Simulation summary

Within DFT-r2SCAN, AcCdPO in P4/nmm is found to have a per-atom electron population of the occupied P(3p) states of 4.3, a centre of gravity of the occupied P 3p states with respect to the top of the valence band of -2.10 eV, a per-atom electron population of the occupied O(2p) states of 4.6 and a centre of gravity of the occupied O 2p states with respect to the top of the valence band of -3.13 eV.
La$_4$Y$_3$ScSe$_8$ in R-3m was studied in r²SCAN+rVV10, where its per-atom electron population of the occupied La(5d) states equals 2.2, its per-atom electron population of the occupied La(4f) states equals 0.2, its E$_F$-referenced center of mass of the occupied La 4f partial DOS equals -2.24 eV, its per-atom electron population of the occupied Y(4d) states equals 2.1, its per-atom electron population of the occupied Sc(3d) states equals 1.8 and its E$_F$-referenced center of mass of the occupied Sc 3d partial DOS equals -3.03 eV.
BaHf2N3 in Immm was studied in DFT-r2SCAN, where its per-atom electron population of the occupied Ba(5p) states equals 5.9, its E$_F$-referenced center of mass of the occupied Ba 5p partial DOS equals -13.74 eV, its per-atom electron population of the occupied Hf(5d) states equals 2.2, its E$_F$-referenced center of mass of the occupied Hf 5d partial DOS equals -4.41 eV, its per-atom electron population of the occupied N(2p) states equals 4.2 and its E$_F$-referenced center of mass of the occupied N 2p partial DOS equals -4.44 eV.
YPb$_2$ in Cmcm was studied in DFT-r2SCAN, where its per-atom electron population of the occupied Y(4d) states equals 2.1, its E$_F$-referenced center of mass of the occupied Y 4d partial DOS equals -1.85 eV, its per-atom electron population of the occupied Pb(6s) states equals 1.6, its E$_F$-referenced center of mass of the occupied Pb 6s partial DOS equals -8.47 eV, its per-atom electron population of the occupied Pb(6p) states equals 2.6 and its E$_F$-referenced center of mass of the occupied Pb 6p partial DOS equals -2.20 eV.
Within DFT-r2SCAN, HfRuPdGa in I-4m2 is found to have a per-atom electron population of the occupied Hf(5d) states of 2.9, an E$_F$-referenced center of mass of the occupied Hf 5d partial DOS of -3.12 eV, a per-atom electron population of the occupied Ru(4d) states of 7.5, an E$_F$-referenced center of mass of the occupied Ru 4d partial DOS of -2.26 eV, a per-atom electron population of the occupied Pd(4d) states of 9.1 and an E$_F$-referenced center of mass of the occupied Pd 4d partial DOS of -4.20 eV.
Within r²SCAN+rVV10, C$_8$H$_8$ClN$_3$O$_5$Ru in P-1 is found to have a per-atom electron population of the occupied Ru(4d) states of 6.9, a centre of gravity of the occupied Ru 4d states with respect to the top of the valence band of -2.55 eV, a per-atom electron population of the occupied C(2p) states of 2.5, a centre of gravity of the occupied C 2p states with respect to the top of the valence band of -5.66 eV, a per-atom electron population of the occupied O(2p) states of 4.4 and a centre of gravity of the occupied O 2p states with respect to the top of the valence band of -5.18 eV.
Within r²SCAN+rVV10, Rb$_2$TlAlSb$_2$ in Ibam is found to have a per-atom electron population of the occupied Rb(4p) states of 6.0, a centre of gravity of the occupied Rb 4p states with respect to the top of the valence band of -12.68 eV, a per-atom electron population of the occupied Tl(6s) states of 1.8, a centre of gravity of the occupied Tl 6s states with respect to the top of the valence band of -5.73 eV, a per-atom electron population of the occupied Tl(6p) states of 1.4 and a per-atom electron population of the occupied Al(3p) states of 1.9.
tetragonal Zn₂KGe₂ in I4/mmm, No. 139 was studied in DFT-r2SCAN, where its per-atom electron population of the occupied K(3p) states equals 6.0, its E$_F$-referenced center of mass of the occupied K 3p partial DOS equals -14.28 eV, its per-atom electron population of the occupied Zn(3d) states equals 10, its E$_F$-referenced center of mass of the occupied Zn 3d partial DOS equals -7.41 eV, its per-atom electron population of the occupied Ge(4s) states equals 1.6 and its E$_F$-referenced center of mass of the occupied Ge 4s partial DOS equals -8.45 eV.
Within DFT-r2SCAN, HfZr$_2$TiN in P4/mmm is found to have a per-atom electron population of the occupied N(2p) states of 4.1 and an E$_F$-referenced center of mass of the occupied N 2p partial DOS of -4.77 eV.
Zr$_4$PtGa$_3$ in Pmm2 was studied in DFT-r2SCAN, where its per-atom electron population of the occupied Zr(4d) states equals 3.0, its E$_F$-referenced center of mass of the occupied Zr 4d partial DOS equals -1.86 eV, its per-atom electron population of the occupied Pt(5d) states equals 8.8, its E$_F$-referenced center of mass of the occupied Pt 5d partial DOS equals -4.19 eV, its per-atom electron population of the occupied Ga(4s) states equals 1.1 and its E$_F$-referenced center of mass of the occupied Ga 4s partial DOS equals -6.68 eV.
C$_9$H$_{12}$Cl$_2$NO$_4$P in P-1 was studied in r²SCAN+rVV10, where its per-atom electron population of the occupied C(2p) states equals 2.8, its centre of gravity of the occupied C 2p states with respect to the top of the valence band equals -5.13 eV, its per-atom electron population of the occupied H(1s) states equals 0.6, its centre of gravity of the occupied H 1s states with respect to the top of the valence band equals -5.81 eV, its per-atom electron population of the occupied P(3p) states equals 1.3 and its centre of gravity of the occupied P 3p states with respect to the top of the valence band equals -5.78 eV.
Within DFT-r2SCAN, Pd$_8$InSn$_2$ in C2/m is found to have a per-atom electron population of the occupied Sn(5s) states of 1.3, an E$_F$-referenced center of mass of the occupied Sn 5s partial DOS of -8.17 eV, a per-atom electron population of the occupied Sn(5p) states of 2.5 and an E$_F$-referenced center of mass of the occupied Sn 5p partial DOS of -4.08 eV.
Within DFT-r2SCAN, TaRu$_2$P in Pnma is found to have a per-atom electron population of the occupied Ta(5d) states of 4.0, an E$_F$-referenced center of mass of the occupied Ta 5d partial DOS of -2.93 eV, a per-atom electron population of the occupied Ru(4d) states of 7.2, an E$_F$-referenced center of mass of the occupied Ru 4d partial DOS of -3.15 eV, a per-atom electron population of the occupied P(3p) states of 3.4 and an E$_F$-referenced center of mass of the occupied P 3p partial DOS of -5.73 eV.
ThB$_4$O$_8$ in C2/c was studied in DFT-r2SCAN, where its per-atom electron population of the occupied Th(6d) states equals 1.3, its centre of gravity of the occupied Th 6d states with respect to the top of the valence band equals -3.15 eV, its per-atom electron population of the occupied Th(5f) states equals 0.6, its centre of gravity of the occupied Th 5f states with respect to the top of the valence band equals -2.02 eV, its per-atom electron population of the occupied B(2p) states equals 1.1 and its centre of gravity of the occupied B 2p states with respect to the top of the valence band equals -5.89 eV.
Within DFT-r2SCAN, Y$_3$Cu$_4$Ge$_4$ in Immm is found to have a per-atom electron population of the occupied Y(4d) states of 2.1, an E$_F$-referenced center of mass of the occupied Y 4d partial DOS of -2.45 eV, a per-atom electron population of the occupied Cu(3d) states of 9.7, an E$_F$-referenced center of mass of the occupied Cu 3d partial DOS of -3.45 eV, a per-atom electron population of the occupied Ge(4s) states of 1.4 and an E$_F$-referenced center of mass of the occupied Ge 4s partial DOS of -9.05 eV.
Within r²SCAN+rVV10, tetragonal Al₂BiSe₄ in P4/nnc, No. 126 is found to have a per-atom electron population of the occupied Bi(6s) states of 1.9, a centre of gravity of the occupied Bi 6s states with respect to the top of the valence band of -9.65 eV, a per-atom electron population of the occupied Bi(6p) states of 2.5, a centre of gravity of the occupied Bi 6p states with respect to the top of the valence band of -2.23 eV, a per-atom electron population of the occupied Al(3p) states of 1.7 and a per-atom electron population of the occupied Se(4p) states of 4.6.
Ti$_4$SiAsN$_2$ in P-6m2 was studied in DFT-r2SCAN, where its per-atom electron population of the occupied Ti(3d) states equals 2.8, its E$_F$-referenced center of mass of the occupied Ti 3d partial DOS equals -2.89 eV, its per-atom electron population of the occupied Si(3p) states equals 2.9, its E$_F$-referenced center of mass of the occupied Si 3p partial DOS equals -3.44 eV, its per-atom electron population of the occupied As(4s) states equals 1.6 and its E$_F$-referenced center of mass of the occupied As 4s partial DOS equals -11.84 eV.
Within r²SCAN+rVV10, CuSc$_5$Te$_8$ in F-43m is found to have a per-atom electron population of the occupied Te(5p) states of 4.7 and a centre of gravity of the occupied Te 5p states with respect to the top of the valence band of -2.34 eV.
Within r²SCAN+U, cubic perovskite PbVO$_3$ is found to have a per-atom electron population of the occupied Pb(6s) states of 1.9, an E$_F$-referenced center of mass of the occupied Pb 6s partial DOS of -6.87 eV, a per-atom electron population of the occupied Pb(6p) states of 0.8, an E$_F$-referenced center of mass of the occupied Pb 6p partial DOS of -5.17 eV, a per-atom electron population of the occupied V(3d) states of 3.0 and an E$_F$-referenced center of mass of the occupied V 3d partial DOS of -4.03 eV.
Within DFT-r2SCAN, La$_4$Co$_4$Ga in C2/m is found to have a per-atom electron population of the occupied La(5d) states of 2.3, an E$_F$-referenced center of mass of the occupied La 5d partial DOS of -1.81 eV, a per-atom electron population of the occupied La(4f) states of 0.2, an E$_F$-referenced center of mass of the occupied La 4f partial DOS of -1.32 eV, a per-atom electron population of the occupied Co(3d) states of 7.8 and an E$_F$-referenced center of mass of the occupied Co 3d partial DOS of -2.06 eV.
Within r²SCAN+rVV10, C$_8$H$_{14}$ in P2$_1$/c is found to have a per-atom electron population of the occupied C(2p) states of 3.2, a centre of gravity of the occupied C 2p states with respect to the top of the valence band of -4.02 eV, a per-atom electron population of the occupied H(1s) states of 0.7 and a centre of gravity of the occupied H 1s states with respect to the top of the valence band of -4.50 eV.
C$_{27}$H$_{41}$NO$_8$S in P1 was studied in r²SCAN+rVV10, where its per-atom electron population of the occupied N(2p) states equals 4.0, its centre of gravity of the occupied N 2p states with respect to the top of the valence band equals -4.78 eV, its per-atom electron population of the occupied S(3p) states equals 2.7 and its centre of gravity of the occupied S 3p states with respect to the top of the valence band equals -4.75 eV.
Ba$_2$YAlTe$_5$ in Cmc2$_1$ was studied in r²SCAN+rVV10, where its per-atom electron population of the occupied Te(5p) states equals 4.9 and its centre of gravity of the occupied Te 5p states with respect to the top of the valence band equals -1.73 eV.
Ni$_6$RhGa in C2/m was studied in DFT-r2SCAN, where its per-atom electron population of the occupied Ni(3d) states equals 8.8, its E$_F$-referenced center of mass of the occupied Ni 3d partial DOS equals -2.14 eV, its per-atom electron population of the occupied Rh(4d) states equals 8.3, its E$_F$-referenced center of mass of the occupied Rh 4d partial DOS equals -3.21 eV, its per-atom electron population of the occupied Ga(4s) states equals 1.3 and its E$_F$-referenced center of mass of the occupied Ga 4s partial DOS equals -7.85 eV.